Compound & Space group & System & Method & Remark & Surface energy γ [J/m2] \\
\hline
Mg2SnSiN4(100) & I-4, tetragonal & 4.7 Å film & GGA-PBE & doubtful: it includes the strain energy of another functional's geometry & 1.49 \\
ScVGe2Si2(010) & Amm2, orthorhombic & 3.6 Å film & GGA-PBEsol & - & 1.67 \\
L12 PtNi3(111) & Pm-3m, cubic & 4.2 Å film & MACE-MPA-0 (machine-learned potential) & - & 1.66 \\
TiTaRu2 & P4/mmm & (110) surface, 8.7 Å film & r2SCAN meta-GGA & doubtful: it includes the strain energy of another functional's geometry & 2.35 \\